Calculated properties

* Ag1 Ba1 F11 Zr2 (No. 88): r²SCAN electron effective mass m<sub>n</sub>* (density of states) 23 m_0, conduction-band effective DOS at 300 K 2.7e+21 cm⁻³, energy separation to the next conduction band 0.00 eV, density-of-states mass m<sub>d</sub>* for holes 30 m_0, VB effective density of states at 300 K 4e+21 cm⁻³, ΔE(VB1–VB2) 0.00 eV